{"compound": "InCl3 adsorption on clean P6_3mc ZnO(10-10)", "system": "molecular adsorption, coverage 0.75 nm⁻²", "method": "r2SCAN+rVV10", "shortest Cl(adsorbate)-Zn(surface) bond length [angstrom]": 2.38, "shortest In(adsorbate)-O(surface) bond length [angstrom]": 2.15, "maximum change in In–Cl bond length upon adsorption [angstrom]": 0.182}
{"compound": "atomic Cl adsorbed on bare zinc-blende ZnS(110)", "system": "areal density of adsorbates: 0.82 nm⁻²", "method": "r2SCAN+rVV10", "remark": "the gap nearly closes, so it's sensitive to the cell and method", "shortest Cl(adsorbate)-Zn(surface) bond length [angstrom]": 2.20}